DFT results

## otherwise clean AlAs(110), reaction AsH3(g) + Cl* → AsH2* + HCl(g) (exchange with a surface group; the molecule's H atom bonds to the surface group's Cl atom, and the rest of the molecule stays on the surface) at a surface Al atom, a neighbouring As bears H, 1.36 nm² cell
r²SCAN+rVV10 results
remark: the saddle may be that of another motion; charges from the smooth valence density
q$_{Bader}$(reacting Al) at the TS: 1.98 e
q$_{Bader}$(reacting Cl) at the TS: -0.41 e
q$_{Bader}$(reacting As) at the TS: -0.16 e
q$_{Bader}$(reacting H) at the TS: 0.36 e